First-principles data

We ran r2SCAN on dicalcium silicide (Ca₂Si) (P6₃/mmc, hexagonal) and found that its number of electrons in occupied 3p states per Si atom is 4.4 and its centroid of the occupied Si 3p PDOS (EF = 0) is -1.83 eV.
We ran r2SCAN on TiPd4Al5 (P4/mmm) and found that its number of electrons in occupied 3d states per Ti atom is 3.0, its centroid of the occupied Ti 3d PDOS (EF = 0) is -1.33 eV, its number of electrons in occupied 4d states per Pd atom is 9.4, its centroid of the occupied Pd 4d PDOS (EF = 0) is -4.16 eV, its number of electrons in occupied 3p states per Al atom is 2.2 and its centroid of the occupied Al 3p PDOS (EF = 0) is -3.99 eV.
We ran r²SCAN+rVV10 on C₁₄H₄₀Si₆ (P1̄, triclinic) and found that its number of electrons in occupied 3p states per Si atom is 2.0, its number of electrons in occupied 2p states per C atom is 3.7, its occupied C 2p band centre relative to the VBM is -3.29 eV, its number of electrons in occupied 1s states per H atom is 0.8 and its occupied H 1s band centre relative to the VBM is -4.53 eV.
When Ge₂IrKPt (I4̄m2, tetragonal) is calculated with r2SCAN, the number of electrons in occupied 3p states per K atom is 6.0, the centroid of the occupied K 3p PDOS (EF = 0) is -14.81 eV, the number of electrons in occupied 5d states per Ir atom is 8.1, the centroid of the occupied Ir 5d PDOS (EF = 0) is -2.82 eV, the number of electrons in occupied 5d states per Pt atom is 8.9 and the centroid of the occupied Pt 5d PDOS (EF = 0) is -3.92 eV.